Formula & Symmetry & Case & Method & Remark & Result \\
\hline
decomposition of adsorbed Al(CH3CH(CH2)CH3)3Cl to adsorbed Al(CH3CH(CH2)CH3)2Cl and adsorbed CH3CH(CH2)CH3 on RuAl(100) with Al termination & - & - & rev-vdW-DF2 & this method missed its lab check; only an estimate, as no saddle converged & reaction barrier measured from the adsorbed reactant 0.79 eV \\
aqueous cleavage of the Si-O bond of SiF3-OSi(CH3)3 (a cluster model of a silylated oxide or low-k film) by acid hydrolysis with H3O⁺ & - & 3 further explicit waters, etchant at 1 mol/L, associative path & r²SCAN-D4/SMD//B3LYP-D4 & this method missed its lab check & reactant-complex free energy at 25 °C, referenced to the free reactants 36.6 kJ/mol; free energy of intermediate 1 (adduct) at 25 °C with respect to the separated reactants 52.5 kJ/mol; TS2 free energy referenced to the free reactants (H-transfer step, T = 25 °C) 70.5 kJ/mol; relative free energy at 25 °C of the adduct formed as the second intermediate, with the sum of the isolated reactants set to zero 59.0 kJ/mol; TS3 free energy referenced to the free reactants (H transfer, 25 °C) 57.7 kJ/mol; G(product complex) − G(separated reactants) at 25 °C 52.4 kJ/mol \\
amorphous Al2O3 with 7.2 OH groups/nm² & - & Cl atom (bonded to Ta) of intact adsorbed TaCl5, coverage 0.90 per nm² & PBEsol ΔSCF on r²SCAN+rVV10 geometries & not checked against measurements; one small patch, and a learned potential made the glass; the surface is metastable, as it has a lower form; a bond of the surface opens & Cl 2p3/2 XPS chemical shift with respect to the Cl atom of gas-phase TaCl5 that is bound to Ta and lies 2.27 Å from its non-hydrogen neighbour -3.48 eV \\
isolated neutral Al–Ba atom pair & - & lowest electronic state found, head-on collision, by centre-of-mass energy & scalar-relativistic r²SCAN & not checked against measurements & r_min at 1 eV 2.234 Å; r_min at 3 eV 2.038 Å; r_min at 10 eV 1.743 Å; r_min at 30 eV 1.447 Å; r_min at 100 eV 1.097 Å; r_min at 300 eV 0.801 Å \\
monoclinic HfO2 & P21/c & C on O's site next to C on O's site, charge +1, at a 3-fold site of O, C1 symmetry & HSE06 at r²SCAN's lattice & - & C–C bond length at the defect 1.296 Å \\
gaseous ZrCl4(PMe3) & - & name: tetrachloro(trimethylphosphine)zirconium & PBE0-D3(BJ)//ωB97X-D3(BJ) & not checked against measurements & vertical ionisation energy (VIE) 9.15 eV; adiabatic ionization potential 8.28 eV; E(neutral) − E(anion) with both at the neutral equilibrium geometry 0.86 eV; adiabatic electron affinity 1.28 eV; VDE (anion) 1.66 eV \\
isolated neutral Cr–Zn atom pair & - & lowest electronic state found, relative to the separate atoms & scalar-relativistic LDA & not checked against measurements & interaction potential at an internuclear distance of 0.25 Å 7760.9 eV; interaction potential at an internuclear distance of 0.3 Å 5017.5 eV; interaction potential at an internuclear distance of 0.35 Å 3428.6 eV; interaction potential at an internuclear distance of 0.4 Å 2432.1 eV; interaction potential at an internuclear distance of 0.45 Å 1681.6 eV; interaction potential at an internuclear distance of 0.5 Å 1180.3 eV \\
CH3C(O)O* + O* → CH2C(O)O* + OH* on Co(0001) & - & - & RPBE//rev-vdW-DF2 & not checked against measurements & ΔrE for separately adsorbed species 1.33 eV \\
amorphous GeS2 & - & reaction S-S + HF → S-F + H-S of one molecule with one S-S bond, at one 2.02 Å bond picked for a low product and as typical, with the attacked S bonded to 1 S and 1 Ge, and the leaving S to 1 S and 1 Ge at an angle of 105° to the bond & rev-vdW-DF2 on r²SCAN+rVV10 geometries & not checked against measurements; a learned potential made the glass & energy of the pre-reaction complex relative to the gas-phase molecule and the bare glass -0.36 eV \\
Co(CH2CHCH2)(CO) adsorbed on CoSi2(110) exposing both Co and Si atoms & - & - & r²SCAN+rVV10//rev-vdW-DF2 & the same calculation in rev-vdW-DF2 missed its lab check & formation energy referenced to solid Co and gas-phase CH4, H2O and H2 3.94 eV \\
β-phase Si3N4(0001) with 6.0 OH and 6.0 NH per square nanometre and CH4 adsorbed on it & - & coverage 0.67 per nm², intact & r²SCAN+rVV10 & the surface is metastable, as it has a lower form & net atoms-in-molecules (Bader) charge on the adsorbate 0.01 e; VL shift upon adsorption -0.08 eV \\
the aqueous cleavage of the Si-F bond of Si(OSiH3)3-F (a cluster model of fluorinated SiO2) by water (helped by F⁻) & - & 3 further explicit waters, etchant at 1 mol/L, associative path & PBE0-D3(BJ)/SMD//B3LYP-D4 & this method missed its lab check & maximum Gibbs energy rise from the reactants or any on- or off-path minimum to a later transition state at 25 °C 57.7 kJ/mol; log10 of the pseudo-first-order Eyring rate constant per bond in s⁻¹ at 25 °C and 1 mol/L etchant 2.7 \\
amorphous InGaZnO4 (a-InGaZnO4) & - & In atom (bonded to 5 O; 3.91 Å from the defect) at an O vacancy (charge +2; the missing O was bonded to 1 Ga and 2 Zn; nearest metals Zn at 2.6 Å, Zn at 2.8 Å, Zn at 2.9 Å, Ga at 2.9 Å and Ga at 3.5 Å) & LAK on r²SCAN geometries & such values missed their lab check, which had only other elements; a learned potential made the glass; the sign means little, as η is near 1 & C_Q (e²qQ/h) of ¹¹⁵In -249 MHz \\
polar orthorhombic (Pca21) ZrO2 with Y on 3.12% of the cation sites, Ga on 3.12% of the cation sites and compensating vacancies on 1.56% of the O sites & - & stress-free, one quasi-random Zr30YGaO63 cell, uniform polarization reversal with oxygen crossing the cation planes, through Pbcm & r²SCAN+rVV10 & - & mean distance moved by the anions relative to the cations 0.730 Å; average dynamical charge per anion along the switching path -2.01 e \\
amorphous In-Zn mixed oxide with a molar In-to-Zn ratio of 1:2 & - & O atom (bonded to 2 In and 2 Zn; 2.82 Å from the defect) at interstitial H (charge -1; as H on metal; nearest metals Zn at 1.7 Å, Zn at 1.7 Å, Zn at 1.8 Å, Zn at 2.8 Å and In at 3.2 Å) & r²SCAN & not checked against measurements; a learned potential made the glass; it may ionize in a larger cell; usually not the lowest form at this charge; without the cell's charged background, about 0.2 eV higher per unit of positive charge; with the core hole its sign may differ & O 1s binding energy shift without final-state effects, relative to the O average in the defect-free film -0.07 eV; ΔEB(O 1s, initial state) with respect to the same site in the defect-free cell -0.14 eV \\
H_i in a-In-Ga-Zn-O (In:Ga:Zn = 2:1:1) & - & mean over sites, Fermi level at the conduction band minimum, against ½H2 & HISS & a learned potential made the glass; not checked against measurements; some of its traps are shallow in r2SCAN, and may ionise in a larger cell & E_form, charge state -1 0.55 eV \\